Calculated properties

Q: What does DFT-PBEsol give for PuAl₃ (R3̄m, no. 166) (under uniaxial strain of +3.6% in the [112̄0] direction, other dimensions fixed) (remark: not the ground state)?
A: The DOS near EF (about ±0.4 eV) is 1.718 states/eV per atom, the spin polarization P close to the Fermi level is 72.60 %, the largest atomic spin magnetic moment is 4.841 Bohr magnetons and the uniaxial stress (tension positive) is 4.298 GPa.

Task: estimate the HSE12 result for MnW₃Co₈ (P4̄m2, no. 115).
Answer: DOS near EF (about ±0.4 eV) 0.281 states/eV per atom, spin polarization P close to the Fermi level -25.47 % and largest atomic spin magnetic moment 4.083 Bohr magnetons

Q: What does DFT (LDA) give for Sn₃GeSi₈ (Cm, no. 8) (under uniaxial strain of -2.25% in the [001] direction, other dimensions fixed)?
A: The DOS near EF (about ±0.4 eV) is 0.088 states/eV per atom, the energy relative to the unstrained structure is 4.504 meV per atom and the uniaxial stress (tension positive) is -2.698 GPa.

Task: estimate the HISS result for HfZr2Ru4Ge2Si2 (Immm).
Answer: DOS near EF (about ±0.4 eV) 0.361 states/eV per atom

Q: What does DFT-PBEsol give for HfTaTi₂O₈ (C2/m, no. 12) ((001) in-plane biaxial strain of +1.5%)?
A: The DOS near EF (about ±0.4 eV) is 0.473 states/eV per atom, the spin polarization P close to the Fermi level is 46.56 %, the largest atomic spin magnetic moment is 0.369 Bohr magnetons, the energy relative to the unstrained structure is 4.596 meV per atom and the mean in-plane stress (negative in compression) is 4.603 GPa.

Task: estimate the DFT-PBEsol result for Hf₁₅Ru (Pm3̄m, no. 221).
Answer: DOS near EF (about ±0.4 eV) 1.355 states/eV per atom

Task: estimate the DFT-r2SCAN result for Zr₂PtNiSi₄ (Cmc2₁, no. 36).
Answer: DOS near EF (about ±0.4 eV) 0.457 states/eV per atom

Task: estimate the PBEsol+SOC result for Ba₃Fe₂GeO₉ (P3̄m1, no. 164) (constrained to the Ba₃Fe₂SnO₉ lattice).
Answer: DOS near EF (about ±0.4 eV) 0.316 states/eV per atom, largest atomic spin magnetic moment 3.200 Bohr magnetons and largest single-atom μ_orb (magnitude) 0.021 Bohr magnetons